First-principles data

RPBE//rev-vdW-DF2 predicts that the surface reaction CHCHCCH2O_ads → CHCHCCHO_ads + H_ads on single-crystal Ru(10-15) (remark: not checked against measurements) has a reaction energy E_rxn, non-interacting separate adsorbates of -0.41 eV. r²SCAN+rVV10//rev-vdW-DF2 predicts that the surface reaction MoO(C2H5)Cl3_ads → MoO(C2H4)Cl3_ads + H_ads on single-crystal Mo(110) (remark: this method puts whole depositions too far uphill) has a reaction energy E_rxn, non-interacting separate adsorbates of -1.02 eV.